Simulation summary

Calculations on the (110) ordered GaP0.5Sb0.5 surface (space group I-42d) (thickness t = 12.3 Å) with hybrid DFT (HSE06) yield a surface energy of 0.66 J/m2.

With HSE06+D3(BJ), we obtain for a silicon-on-gallium substitution in GaS2 (space group P-1) (1/12 substitution) a theoretical widest gap near the Fermi level of 1.727 eV and a theoretical gap between filled and empty levels of 0.000 eV.

Calculations on ordered Hf0.5Ti2.5Si2 (space group P4/m) with DFT-LDA yield a theoretical band gap of 0.00 eV.

With PET-OMat-S (machine-learned potential), we obtain for Mn2Co4Ga2C (space group I4/mmm) a bulk modulus of 169 GPa.

Calculations on a chromium-on-manganese substitution in SrMnNiAs2 (space group I-4m2) (1/5 substitution) with MACE-MPA-0 (machine-learned potential) yield a substitution energy of 0.20 eV.

Calculations on VOF (space group Pnma) with DFT-LDA yield a magnetic moment of 0.67 μB/atom.

Calculations on neutral boron in an interstitial position in TaPt12Al3 (space group P4/mmm) (supercell size: 32 atoms) with r2SCAN+SOC yield a density of states within about 0.4 eV of the Fermi level of 0.317 states/eV per atom.

Calculations on a free-standing 2D crystal of Mn2GeBr6 (space group C2/m) (layer count 2) with LDA+U yield an electron affinity of 3.71 eV.

Calculations on Au3SnSb2 (space group Fmmm) with PET-OMAD-S (machine-learned potential) yield a volume of 22.7 Å³/atom.

Calculations on RuRh2Pd (space group P4/mmm) with MACE-MPA-0 (machine-learned potential) yield a formation energy of 0.02 eV/atom.

With DFT (PBEsol), we obtain for the (110) AgIn4 surface (space group I4/m) (thickness t = 14.6 Å) (remark: doubtful: the k-mesh, or the interpolation on it, may be too coarse) a density of states within about 0.2 eV of the Fermi level of 0.464 states/eV per atom.

With r2SCAN+D3(BJ), we obtain for a free-standing 2D crystal of MgTe (space group R-3m) (layer count 2) an ionization potential of 6.02 eV.